Simulation summary

Nb6VGa in Pm-3 | r2SCAN | unscreened plasma energy of free electrons 3.38 eV | lowest plasmon 19.98 eV | plasmonic quality −ε1/ε2 at 633 nm 0.22 | sunlight absorbed by an opaque piece 33 % | daylight through a 10 nm film 15 % | mean interband ε2 from 800 to 2500 nm 73
KSrFeAmO6 in F-43m | r2SCAN+U | site moments (Fe) 3.79 μB | site moments (Am) 3.52 μB
MnRh5Al4 in P4/mmm | r2SCAN | absorption of a small sphere in water (400 to 700 nm) 17 μm²/μm³ | absorption of a small sphere in water (700 to 1350 nm) 5.6 μm²/μm³
LaNiSb in F-43m | r2SCAN + SOC | valence split off energy 0.12 eV | valence spin splitting 0.00 meV | conduction spin splitting 3 meV
La2IrAu3Al4 in P-4m2 | r2SCAN (remark: metallic, and in good metals electrons carry most of the heat) | bulk over shear modulus 2.97 | longitudinal sound speed 4.08 km/s | transverse sound speed 1.97 km/s | mean sound speed 2.21 km/s | Debye temperature 241 K | minimum lattice thermal conductivity 0.60 W/(m K)
Y3GaOS in P21/m | r2SCAN | electrons per atom (filled shells, O 2p) 4.9 | band centre from the Fermi level (filled shells, O 2p) -5.54 eV | electrons per atom (filled shells, S 3p) 4.7 | band centre from the Fermi level (filled shells, S 3p) -4.88 eV
SrLa3Mg4 in Pmmm | r2SCAN | interband ε2 (0.5 eV) 57 | interband ε2 (0.75 eV) 38 | interband ε2 (1 eV) 33 | interband ε2 (1.25 eV) 30 | interband ε2 (1.5 eV) 22 | interband ε2 (2 eV) 15
C19H11BrN2O3 in P-1 | r2SCAN+rVV10 shifted to the HSE06 gap | onset of direct absorption at 1 per μm 3.08 eV | theoretical onset above band gap 0.02 eV | onset of direct absorption at 10 per μm 3.84 eV | direct absorption at 589 nm 0.00 per μm | efficiency of an ideal solar cell 0.5 μm thick by direct absorption 2.3 %